Calculated properties

Q: What does B3LYP-D4/C-PCM give for the third transition state in the aqueous cleavage of the In-O bond of In(OH)2(H2O)-OIn(OH)2(H2O) (a cluster model of In2O3) by acetic acid (3 further explicit waters, etchant at 1 mol/L, a path on which the metal first binds the new group; at this point: In-O breaks)?
A: The indium–oxygen separation along the bond to the leaving group is 2.911 Å and the magnitude of the imaginary vibrational frequency is 94 1/cm.

Task: estimate the B3LYP-D4/C-PCM result for the intermediate in the aqueous cleavage of the In-O bond of In(OH)F(H2O)-OIn(OH)2(H2O) (a cluster model of In2O3) by H2O2 (keeping its O-O bond) (3 further explicit waters, etchant at 1 mol/L, a path on which the metal first binds the new group; at this point: with the bond whole and a new group other than water on the metal).
Answer: indium–oxygen separation along the bond to the leaving group 2.188 Å